| formula | case | method | remark | reaction energy E_r for occupying the vacant O site from ½F2 (charge state going from 0 to +1, electron chemical potential at the CBM, negative if downhill) [eV] | reaction energy E_r for occupying the vacant O site from ½F2 (charge state going from +2 to +1, electron chemical potential at the CBM, negative if downhill) [eV] |
|---|---|---|---|---|---|
| F on O's site in amorphous In-Zn oxide (In:Zn = 1:3) | at an O site originally bonded to Zn at 1.99 Å, Zn at 2.02 Å, In at 2.13 Å, In at 2.30 Å | HSE06 (relaxed in HSE06) | a learned potential made the glass; not checked against measurements; one site in one model; includes a lasting rearrangement of the glass | -4.68 | -4.44 |